DFT results

r2SCAN + T-matrix and Boltzmann transport run on w-AlN, P interstitial (Pᵢ), charge state -1, free-carrier scattering neglected, defect concentration 1 × 10²⁰ cm⁻³, directionally averaged (remark: this method missed its lab check on dopants that give free carriers; the defect's scattering is probably a little low) finished: 300 K lattice thermal conductivity with phonon MFPs boundary-limited to 20 nm = 24.4 W/mK, 300 K lattice thermal conductivity with phonon MFPs boundary-limited to 100 nm = 43.5 W/mK, 300 K lattice thermal conductivity with phonon MFPs boundary-limited to 1000 nm = 59.8 W/mK
r2SCAN + T-matrix and Boltzmann transport run on 4H-SiC (P63mc), Cu on C's site, 4H polytype, quasi-cubic (k) C site, neutral, 3 unpaired electrons, averaged over directions (remark: this method missed its lab check; leaves out scattering by the defect's spin or reorientation) finished: κph (T = 300 K, n_def = 1 × 10¹⁷ cm⁻³) = 424 W/mK, phonon thermal conductivity at 300 K and a defect density of 1 × 10¹⁸ cm⁻³ = 397 W/mK, lattice thermal conductivity at 300 K for a defect concentration of 1 × 10¹⁹ cm⁻³ = 316 W/mK, 300 K lattice thermal conductivity at a defect density of 1E20 cm-3 = 172 W/mK
r2SCAN + T-matrix and Boltzmann transport run on ZnInGaO4 (R3m), Au on Ga's site, ordered model, neutral, 1e20 defects/cm³, averaged over directions (remark: this method missed its lab check; the real, disordered material conducts heat much less well) finished: lattice thermal conductivity κL at 300 K in the mass-only approximation for defect scattering = 20.9 W/mK, LTC at 300 K with the defect modelled solely by changes in interatomic force constants = 21.1 W/mK
PBEsol (partly with r2SCAN force constants) + T-matrix and Boltzmann transport run on wurtzite GaN (#186), Zn at the Ga position (Zn_Ga), charge state -1, free-carrier scattering neglected, defect concentration 1 × 10²⁰ cm⁻³, directionally averaged (remark: the same calculation in r2SCAN missed its lab check on dopants that give free carriers; the defect's scattering is probably a little low) finished: 300 K lattice thermal conductivity with phonon MFPs boundary-limited to 20 nm = 18.4 W/mK, 300 K lattice thermal conductivity with phonon MFPs boundary-limited to 100 nm = 47.4 W/mK, 300 K lattice thermal conductivity with phonon MFPs boundary-limited to 1000 nm = 104 W/mK
HSE06 (partly with r2SCAN force constants) + T-matrix and Boltzmann transport run on corundum (Al₂O₃), Au at the Al position (Au_Al), charge state +2, free-carrier scattering neglected, defect concentration 1 × 10²⁰ cm⁻³, directionally averaged (remark: the same calculation in r2SCAN missed its lab check on dopants that give free carriers; may not be converged in the phonon mesh) finished: lattice thermal conductivity κL at 300 K in the mass-only approximation for defect scattering = 26.4 W/mK
PBEsol (partly with r2SCAN force constants) + T-matrix and Boltzmann transport run on zinc blende AlAs (#216), P at the Al position (P_Al), q = +2, defect density 1×10²⁰ cm⁻³, without phonon-carrier scattering (remark: the same calculation in r2SCAN missed its lab check on dopants that give free carriers; the defect's scattering is probably a little low) finished: LTC at 300 K with the defect modelled solely by changes in interatomic force constants = 46.3 W/mK